Calculated properties

r2SCAN+rVV10 run on amorphous SiO2 with a surface Si-CH3 density of 4.1 nm⁻², etch step (*O)3Si(CH3) + HCl(g) → (*O)2SiCl(CH3) + *OH (HCl breaking the Si-O back bond), at the Si that starts bonded to O at 1.61, O at 1.64, O at 1.66 and C at 1.84 Å, whose 1.66 Å bond breaks, 1.45 nm² cell (remark: may include the release of crowding strain; one patch of a glass that a learned potential made; one site of one small amorphous model) finished: calculated post-reaction thin-slab bandgap (products adsorbed, surface states included) = 6.07 eV